According to r²SCAN, V10Ge3Si3 [P-62m] has a ΔH_f of -0.5 eV atom⁻¹.